First-principles data

Crystal  Space group  Functional  Remark  Result
RhCo7  Fmmm  PBEsol  -  volume 11.0 Å3/atom
InGaAl2As2Sb2  C2  PW91  doubtful: it includes the strain energy of another functional's geometry  formation energy -0.26 eV/atom